Calculated properties

compound	experiment	functional	remark	result
cobalt aluminide (110) deposited on silicon carbide (10−10) (4H structure)	-	r2SCAN+rVV10	this method failed its lab check	ideal work of separation (W_sep) 2.97 J m⁻²; interfacial work of adhesion (bounded above by 2γ of the metal) 2.97 J m⁻²; angle of contact 84 degrees
germanium(110)/indium phosphide (110) heterostructure	the interface of Ge with InP: valence band offset = 0.64 eV (in size, photoemission)	r2SCAN+rVV10 with HSE06 band edges	-	valence band step from InP to Ge 0.88 eV
Ga2AsSb/a-Hf0.9Ti0.1O2 interface	-	r2SCAN with hybrid band edges	a learned potential made the glass; this method failed its lab check	conduction band step from Ga2AsSb to Hf0.9Ti0.1O2 2.221 eV; valence band step from Hf0.9Ti0.1O2 to Ga2AsSb 3.198 eV
AlAs0.5P0.5/Al0.4375Ga0.5625As0.8125P0.1875 (substrate: AlAs0.5P0.5(001))	-	HSE06 + SOC	-	conduction band step from AlAs0.5P0.5 to Al0.4375Ga0.5625As0.8125P0.1875 0.342 eV; valence band step from Al0.4375Ga0.5625As0.8125P0.1875 to AlAs0.5P0.5 -0.526 eV; calculated bandgap of AlAs0.5P0.5 2.060 eV; calculated bandgap of Al0.4375Ga0.5625As0.8125P0.1875 1.875 eV
TiAlN2(001) [rock salt (100)] with a HoTl(100) overlayer	-	r2SCAN+rVV10	-	separation work 2.13 J m⁻²; minimum interfacial distance 2.53 angstrom; work function of HoTl minus that of TiAlN2 1.89 eV
trivanadium silicide/AlGaN2(0001) metal-semiconductor junction	-	r2SCAN with HSE06 band edges	this method failed its lab check	Φ_Bn 0.65 eV; Φ_Bp 3.54 eV
Ba3W2O9(11-20) with a molybdenum disilicide (101) overlayer	-	r2SCAN+rVV10	-	minimum interfacial distance 1.66 angstrom; potential step due to the interface dipole 3.07 eV
NbCr2/silicon(110) metal-semiconductor junction	-	DFT-r2SCAN	-	specific interface energy γ_i 0.26 J m⁻²
AlInAs2(001) [zincblende (100)]/indium arsenide (100) heterostructure, lattice match 4	-	r2SCAN+rVV10	not checked against measurements	valence band step from InAs to AlInAs2 -0.19 eV; conduction band step from InAs to AlInAs2 0.91 eV
AlInAs2(100) [zincblende (110)] with a hafnium monosilicide (001) overlayer	-	r2SCAN+rVV10	this method failed a lab check: work of separation	separation work 1.48 J m⁻²
aluminum antimonide/In0.875Ga0.125As0.5625Sb0.4375 (substrate: In0.5Al0.5Sb(001))	-	HSE06 + SOC	a layer has next to no gap	conduction band step from AlSb to In0.875Ga0.125As0.5625Sb0.4375 -1.116 eV; valence band step from In0.875Ga0.125As0.5625Sb0.4375 to AlSb -0.158 eV; calculated bandgap of AlSb 1.183 eV; calculated bandgap of In0.875Ga0.125As0.5625Sb0.4375 -0.090 eV
gallium nitride/a-Hf0.7In0.3O1.85 interface	-	DFT-r2SCAN	a learned potential made the glass	ρ (insulator) 8.257 g cm⁻³; optical dielectric constant of the insulator 4.068
La0.5Y0.5InO3/lanthanum indate (substrate: LaInO3(001))	-	a dielectric-dependent hybrid + SOC	this method failed a lab check: barrier for electrons	conduction band step from La0.5Y0.5InO3 to LaInO3 0.193 eV
potassium lanthanum sulfide (10-14) with a gallium arsenide (110) overlayer	-	r2SCAN+rVV10	-	separation work 0.44 J m⁻²; minimum interfacial distance 2.38 angstrom; potential step due to the interface dipole 1.38 eV
strontium titanate (100) with a tetragonal yttrium disilicide (001) overlayer	-	r2SCAN+rVV10	this method failed a lab check: work of separation	separation work 1.61 J m⁻²
largely disordered W3La on an a-HfO2 substrate	-	r2SCAN with HSE06 band edges	a learned potential made the glass; doubtful	Φ_Bp 4.456 eV
Pt2Te3 on Si(111)	-	DFT-r2SCAN	-	specific interface energy γ_i -0.67 J m⁻²
barium monosilicide/silicon(100) metal-semiconductor junction, with interfacial P	-	DFT-r2SCAN	-	specific interface energy γ_i 0.08 J m⁻²
copper(001) deposited on Ga-ended Ti2GaC(0001) (211 MAX structure)	-	r2SCAN+rVV10	-	ideal work of separation (W_sep) 3.23 J m⁻²; interfacial work of adhesion (bounded above by 2γ of the metal) 3.23 J m⁻²; angle of contact 53 degrees; metal–substrate distance 1.87 angstrom
aluminum arsenide (110)/InGaAs2(100) [zincblende (110)] heterostructure, lattice match 2	-	DFT-HSE06	not checked against measurements	valence band step from InGaAs2 to AlAs -0.75 eV; conduction band step from InGaAs2 to AlAs 0.64 eV
lanthanum oxyorthosilicate (10-1) with a PrCuS2(001) overlayer	-	r2SCAN+rVV10	-	separation work 0.82 J m⁻²; minimum interfacial distance 2.37 angstrom; potential step due to the interface dipole 1.09 eV
Pca21 HfO2(100) on Pnma NiSi(001)	-	r2SCAN+rVV10	an idealized interface; this method failed its lab check	relaxed-ion inverse interface capacitance 0.4 m²/F; relaxed-ion equivalent oxide thickness change ΔEOT 0.2 angstrom
VPt3 on β-Ga2O3(010)	-	DFT-r2SCAN	-	specific interface energy γ_i 1.31 J m⁻²
single-layer tungsten diselenide/titanium disulfide interface	-	r2SCAN+rVV10 with HSE06 band edges	this method failed a lab check: a barrier's change between two contacts, against spectra	Φ_Bn 1.872 eV; Φ_Bp -0.123 eV